{"compound": "NaLiRaSnSe4", "space_group": "I-4", "system": "+3.6% uniaxial strain along [001], other dimensions held", "method": "r²SCAN+D3(BJ)+SOC", "total energy per atom referenced to zero strain [meV/atom]": 4.513, "σ (uniaxial, tension positive) [GPa]": 1.333}
{"compound": "Ti4PAsBiSb", "space_group": "P2/m", "system": "+3% biaxial strain in the (001) plane", "method": "MACE-MPA-0 (machine-learned potential)", "total energy per atom referenced to zero strain [meV/atom]": 12.61, "average in-plane stress (σxx + σyy)/2 (tensile > 0) [GPa]": 3.436}
{"compound": "AgGaSe2 (silver gallium diselenide)", "space_group": "P-4m2", "system": "+2.4% uniaxial strain along [110]", "method": "MS0", "total energy per atom referenced to zero strain [meV/atom]": 0.571, "σ (uniaxial, tension positive) [GPa]": 0.686}
{"compound": "rock-salt strontia", "system": "+1.2% shear strain between [001] and [110]", "method": "rigid-ion Morse (force field)", "total energy per atom referenced to zero strain [meV/atom]": 0.217, "shearing stress (τ) [GPa]": 0.341}